r2SCAN run on WZr₃N₆ [Ia3̄] finished: bulk modulus K = 235 GPa
r2SCAN run on Zn₃Pd₂Sr [P6/mmm], neutral Zn monovacancy finished: change in net spin moment caused by a single vacancy = 0.00 μ_B
r2SCAN run on Mn2Fe3 [C2/c], (112) surface finished: E_surf = 1.93 J/m2
PBEsol run on HfGe [Pnma], (001) surface finished: E_surf = 1.52 J/m2
r²SCAN, against HSE06's band edges run on MgSbF₅ [P2₁/c], Sn incorporated on the Mg sublattice finished: position of the defect's donor level below E_CBM = 3.47 eV, depth of the defect's deepest level from the nearer band edge = 2.13 eV
r2SCAN run on Au₂Pd₅Th [I4/mmm] finished: bulk modulus K = 154 GPa
HSE06 run on trechmannite (AgAsS₂) finished: theoretical band gap = 2.17 eV; vs measured: AgAsS2 (phase not stated): band gap 2.08 eV (295 K, indirect, polarization perpendicular to crystal axis, indirect absorption edge)
HSE06 run on TiSb₃C₈N₈H₂₀F₂₄ [P1] finished: theoretical band gap = 2.90 eV
band alignment in G0W0 (on r²SCAN's bands) run on Tb₂CaSe₄(111) slab [P2/m] (remark: 4f levels left out) finished: G0W0 ionization potential of the most stable surface = 6.24 eV, EA (G0W0) = 3.69 eV
HSE06+D3 run on AgZnInTe3 [Cm] finished: volume = 30.6 Å3/atom
r²SCAN+rVV10 run on Pd₄Zr₃ [R3̄] finished: magnetization M = 0.00 μ_B/atom
r2SCAN run on Zn₂MgTe₃(133̄) slab [Cc] finished: E_surf = 0.33 J/m2
PBEsol run on Ti₅Si₂C₃ MAX phase finished: volume = 12.1 Å3/atom
r²SCAN+rVV10 run on Rb₂Se₃ [Cmc2₁] finished: density = 4.09 g cm⁻³, energy above the convex hull of competing phases = -40 meV/atom, cohesive energy of the solid = 2.91 eV/atom
r²SCAN+rVV10 run on InTe3 [Cmcm], (010) surface finished: E_vac − EF = 4.88 eV
r2SCAN run on RuCuO₄ [Cmmm] finished: E_f = -0.86 eV/atom
r²SCAN+rVV10 run on Cd₂SeS [P3m1] finished: flatness of the Wulff construction = 1, area fraction of the dominant facet family in the Wulff shape = 34 %, area-weighted mean surface energy from the Wulff construction = 0.55 J/m2
r²SCAN+rVV10 run on Sc₃SbTe₂ [R3̄m] finished: surface energy γ of the lowest-energy face in its most stable termination = 0.72 J/m2, work function ϕ of the energetically favoured termination of the easiest-to-form crystal face = 3.92 eV
HSE06 run on HgMgO₂ [R3̄m] finished: theoretical band gap = 1.08 eV
r²SCANh run on Al₁₆Zn₁₅HgO₁₆N₁₆ [Cm] finished: volume = 11.1 Å3/atom
r2SCAN run on Li2Ba3In5 [P4/mbm] finished: density = 5.28 g cm⁻³, energy above the convex hull of competing phases = 42 meV/atom, cohesive energy of the solid = 2.62 eV/atom, DOS at the Fermi level = 0.49 per eV per atom
r2SCAN run on Sn₂Al₃Fe₃(001) slab [P1̄] finished: E_surf = 0.87 J/m2
r2SCAN run on TaTiC₂ [P4/mmm] finished: magnetization M = 0.00 μ_B/atom
LDA run on MnY₂₀Si₁₁ [Amm2] finished: E_f = -0.66 eV/atom
r2SCAN run on Cr3Si-type V₃As(310) slab finished: E_surf = 2.51 J/m2
r2SCAN run on Nb2NiP [P21/m] finished: energy of oxygen adsorption with the regularized-restored SCAN (r²SCAN) functional = -2.35 eV, difference in adsorption energies (N minus O) at the r²SCAN level = 0.02 eV
r2SCAN run on CoLaB [P4/nmm] finished: density = 6.40 g cm⁻³, energy above the convex hull of competing phases = -8 meV/atom, cohesive energy of the solid = 5.32 eV/atom, DOS at the Fermi level = 0.51 per eV per atom
r2SCAN run on SrNb8O14 [Pbam], interstitial Co (remark: may include the filling of a band) finished: binding energy of an extra cobalt atom to the host lattice = -1.77 eV
r2SCAN run on Sn₄Na₂O₉ [P3̄c1] finished: energy of the self-trapped hole level above the valence band maximum = 1.75 eV, self-trapping energy for holes = 0.72 eV, depth of the small hole polaron state localised on oxygen = 1.75 eV
r²SCAN+rVV10 run on Hf₃Si(101) slab [P4₂/n] finished: E_surf = 2.33 J/m2
r2SCAN run on Ga₄C₃ [R3̄m] finished: E_f = 0.46 eV/atom
r2SCAN run on Pb2MgWO6 [Fm-3m] finished: bulk modulus K = 147 GPa